Computed values

Crystal & Space group & Case & Theory & Result \\
\hline
Pt$_4$Er$_3$ & R-3 & - & r2SCAN & elastic shear modulus 34 GPa; Young modulus 95 GPa \\
CsCl-type GaRh(110) surface & - & sites: 2 & the study of adsorption in the RPA (on RPBE's orbitals and structures) & random-phase approximation (RPA) energy of atop-bound H minus that at its lowest-energy alternative site -0.01 eV \\